formula & case & functional & remark & net Ir growth per cycle (400 °C) [atoms/nm²] \\
\hline
thermal ALD of Ir on Ir(111) from Ir(acac)3, then HCOOH & doses: 10 Pa for 2 s then 100 Pa for 10 s, with 5 s purges, acac: acetylacetonate & a mean-field microkinetic model on optB88-vdW//rev-vdW-DF2 (worse than guessing on published processes) & this model missed its lab check; the model has no sink for the precursor's carbon, so any that stays limits growth; self-limited growth & 0.47 \\